Simulation summary

crystal, space group, system, theory, remark, result
K2CdSnS4, C2, "(100) surface, 14.2 Å film", DFT-HSE06, -, calculated minimum vertical band gap 2.893 eV
Li2CdGeS4, Fmm2, -, DFT-PBEsol, doubtful: it relaxed to a cell whose proportions differ from the given one's by over 8%, direction-averaged hole mass mh (harmonic mean) 0.792 m₀